Simulation summary

r2SCAN+rVV10 run on W4SeTe7 (Cm) (remark: without LO-TO splitting) finished: maximum zone-center phonon frequency (no LO-TO splitting) = 264 cm-1
HISS run on LaNSc₂Se₂ (P3̄m1, no. 164) (remark: without LO-TO splitting) finished: maximum zone-center phonon frequency (no LO-TO splitting) = 418 cm-1
PBEsol run on TiSi2C3 (P3m1) finished: V/N = 11.2 Å3/atom
HSE06 run on O₆Sn₂Zr (P3̄1m, no. 162) finished: calculated E_g^dir = 5.113 eV, reciprocal of the direction-averaged inverse hole effective mass = 1.296 m_0, G_VRH = 104.1 GPa, Young's modulus (Voigt–Reuss–Hill average) = 267.5 GPa, elastic constant C11 = 366.1 GPa, elastic constant C12 = 166.2 GPa
HLE16 run on InSiO3 (P-31m) finished: average electron effective mass = 0.38 m_0
HSE06 run on ordered Be₂Zr₀.₅Ti₀.₅ (Immm, no. 71), +1% biaxial strain in the (001) plane (remark: without LO-TO splitting) finished: maximum zone-center phonon frequency (no LO-TO splitting) = 627 cm-1
PET-MAD-S 1.6 (machine-learned potential) run on Ba2CdC3N6 (C2/m) finished: frequency of the highest optical mode at Γ in the computed cell = 1996 cm-1
SOGGA run on cubic antiperovskite AuCa₃N (remark: without LO-TO splitting) finished: maximum zone-center phonon frequency (no LO-TO splitting) = 331 cm-1
r²SCAN run on CuSr₂Zn (R3m, no. 160) finished: lattice parameter along the a axis = 4.355 angstrom, c lattice constant = 23.97 angstrom, volumetric mass density = 3.849 g/cm^3, mean NN distance = 2.887 angstrom, shortest Zn nearest-neighbour distance = 2.514 angstrom, distance from Zn to its farthest first-shell neighbor = 2.514 angstrom
r²SCAN run on CaRhSi₃ (I4mm, no. 107) finished: V/N = 17.1 Å3/atom
HSE12s run on Li4HfS4 (I-42m) finished: lowest zone-center optical phonon frequency (negative if imaginary) = 120.9 cm-1
HISS run on TlBr2I (P63/mmc) finished: V/N = 50.1 Å3/atom
r²SCAN run on CuNb₂OS₅ (P1, no. 1) finished: E_f = -0.95 eV/atom
HSE06 run on RbAlBrCl5 (P1) finished: calculated E_gap = 4.03 eV
r²SCAN run on AlBN₂ (Pmn2₁, no. 31) (remark: without LO-TO splitting) finished: maximum zone-center phonon frequency (no LO-TO splitting) = 997 cm-1
r²SCAN run on NOP (Cc, no. 9), -1.5% biaxial strain in the (001) plane finished: lattice parameter along the a axis = 6.450 angstrom, unit-cell edge length b = 6.467 angstrom, c lattice constant = 4.607 angstrom, volumetric mass density = 2.756 g/cm^3, mean NN distance = 1.567 angstrom, shortest N nearest-neighbour distance = 1.552 angstrom
HSE06+BSE run on 10H-carborundum (P3m1, no. 156), +0.5% uniaxial strain along [0001] finished: refractive index at 589 nm including excitonic effects = 2.642 [measured: unstrained SiC (phase not stated): refractive index = 2.68 (average index)]
MS2 run on AlGa₂InS₆ (Cm, no. 8) finished: calculated E_g^dir = 1.747 eV
PBEsol run on LiRbS₂Zn (C2/c, no. 15), +1.5% biaxial strain in the (100) plane finished: lowest zone-center optical phonon frequency (negative if imaginary) = 40.73 cm-1, average ε_∞ = 4.447, orientationally averaged refractive index in the long-wavelength limit = 2.109
PBEsol run on AsGa₂In₄Sb₅ (P3m1, no. 156) finished: elastic constant C44 = 20.66 GPa, ν_H = 0.290, Vickers hardness (empirical model) = 3.446 GPa, polycrystalline longitudinal elastic wave velocity v_l = 3.699 km/s, transverse elastic wave velocity in the polycrystal = 2.013 km/s, θ_D^el = 211.7 K
PBEsol+SOC run on Br₆CrMg (R3̄, no. 148) finished: calculated E_gap = 0.00 eV
PBEsol run on CrB (Cmcm), +2.4% shear strain between [100] and [010] (remark: without LO-TO splitting) finished: maximum zone-center phonon frequency (no LO-TO splitting) = 837 cm-1
EAM (force field) run on AuNi₂Pt₃ (P4/mmm, no. 123) finished: G_VRH = 43.36 GPa, Young's modulus (Voigt–Reuss–Hill average) = 121.4 GPa, elastic constant C11 = 300.5 GPa, elastic constant C12 = 168.8 GPa, elastic constant C13 = 189.9 GPa, elastic constant C33 = 195.9 GPa
PBEsol run on Ir₂Nb₃Ti₃ (Pmm2, no. 25) finished: average DOS within approximately ±0.2 eV of the Fermi level = 0.844 states/eV per atom, G_VRH = 83.35 GPa, Young's modulus (Voigt–Reuss–Hill average) = 221.2 GPa, ν_H = 0.327, polycrystalline longitudinal elastic wave velocity v_l = 5.552 km/s, transverse elastic wave velocity in the polycrystal = 2.817 km/s